In6AlP5As2 [R3m] by GFN1-xTB (tight binding) -> B_0 63 GPa
ordered Ga0.25Al0.75P0.75As0.25 [Cm], (001) plane strained biaxially by +2%, remaining dimensions unchanged by GGA-PBEsol -> hole effective mass (harmonic mean over directions) 0.255 m_e, strain energy 9.559 meV per atom, average in-plane stress (tensile positive) 3.573 GPa
Sc2GaAlN4 [Imm2], +0.5% uniaxial strain along [010] by GGA-PBEsol -> volume 10 A^3/atom
Rb3Na2Br5 [I4/mmm] by r²SCAN+D3(BJ) -> volume 35 A^3/atom